Computed values

formula & space group & case & functional & remark & ²⁹Si isotropic hyperfine coupling constant [MHz] & ²⁹Si anisotropic HFCC A_aniso (A∥ = A_iso + 2A_aniso) [MHz] \\
\hline
diamond cubic Si & - & pair made of tin at a substitutional site and selenium at a substitutional site, charge +1, spin 1/2, about C3v symmetry, nucleus: Si with 4 Si at 2.35 to 2.36 Å, 8.15 Å from the atom with the most spin, mean of 3 alike & PBEsol on HSE06 geometries & probably depends on the cell's size; the isotropic part lacks core polarization & -10.9 & -0.19 \\
4H-SiC & P6_3mc & pair made of a carbon interstitial and titanium at the silicon position, 4H polytype, charge +1, spin 1/2, on the quasi-cubic site of Si, about Cs symmetry, nucleus: Si with 4 C at 1.86 to 1.93 Å, 4.54 Å from the atom with the most spin & DD-PBE0 on HSE06 geometries & this charge is never the stable one; the isotropic part lacks core polarization & -34.7 & -3.80 \\